Computed values

- Mg2SiO4 [P-3m1], -2.4% uniaxial strain along [1-100]: GGA-PBEsol computed bandgap 4.73 eV; vs observed: unstrained Mg2SiO4 (forsterite, Pnma): band gap = 7.8 eV
- CdMg4SSe4 [Imm2, no. 44]: r²SCAN wavenumber of the lowest-lying optical phonon at the Brillouin zone centre (negative if imaginary) 43.46 1/cm, average κL at 300 K 7.163 W/m·K, average κL at 300 K (isotopically pure) 7.505 W/m·K
- Zn2SnSe4 [I-4, no. 82], at 6 GPa: r²SCAN static dielectric constant 10.4
- HfTi4VN6 [P3m1, no. 156]: N12 E_form -1.51 eV/atom
- Mg2Sc2Ni [I4/mmm, no. 139]: HSE (remark: without LO-TO splitting) highest optical phonon frequency at Γ 282 1/cm
- Ga4PAs2Sb [I-4, no. 82]: r²SCAN (remark: without LO-TO splitting) highest optical phonon frequency at Γ 338 1/cm
- TiNb [Cmmm, no. 65]: LDA density of states within about 0.2 eV of the Fermi energy 1.892 states/eV per atom, mean Fermi speed 3.939 10⁵ m/s
- CuTlO2 [R-3m, no. 166]: r²SCAN (remark: without LO-TO splitting) highest optical phonon frequency at Γ 610 1/cm